rhombohedral In2Al3P4Sb [R3m, #160], (11-20) facet, 6.1 Å thick layer | DFT-LDA (remark: doubtful: it includes the strain energy of another functional's geometry) | surface energy per unit area: 0.90 J m-2
monoclinic VSn3S6Se2 [P2/m, #10], indium atom occupying a tin lattice site (site 2 of 3), 1 out of 6 | r2SCAN+D3(BJ) | electronic DOS in a window of about ±0.4 eV centered on the Fermi energy: 0.315 states/eV per atom | spin polarisation in the vicinity of the Fermi level: 48.32 % | total magnetic moment per cell: 1.304 μB | highest spin moment of any atom: 1.077 μB
rhombohedral Sr2SbBr [R-3m, #166], (11-20) facet, 11.9 Å thick layer | DFT-LDA (remark: doubtful: it includes the strain energy of another functional's geometry) | surface energy per unit area: 0.63 J m-2
GeSi6 [I41/amd], Ga substituting for Si (site 1 of 3), 1.67% Ga | GFN1-xTB (tight binding) | computed largest energy gap near the Fermi level: 0.275 eV | computed energy gap between occupied and unoccupied states: 0.000 eV